Calculated properties

At the r2SCAN level, an O vacancy with added F near the interface of amorphous Al2O3 on amorphous InGaZnO4 (5.1 Å into the amorphous Al2O3 from interface 1) (remark: one site in one model; a nearby site is lower; a lower state of another sort isn't counted; a lower structure may be missing; not checked against measurements) shows a binding energy of F relative to interstitial F at 4.2 Å into the amorphous Al₂O₃, positive for bound, EF at the a-InGaZnO₄ VBM of 2.35 eV, a F binding energy relative to interstitial F 4.2 Å into a-Al₂O₃, positive if bound, EF at midgap of a-InGaZnO₄ of 2.35 eV and a binding energy of F relative to interstitial F at 4.2 Å into the amorphous Al₂O₃, positive for bound, EF at the a-InGaZnO₄ CBM of 2.35 eV.